Nb3Ru4Ga [R-3m], neutral Nb-on-Ga antisite, 32-atom cell, from the pure elements; PBEsol; E_form: 1.4 eV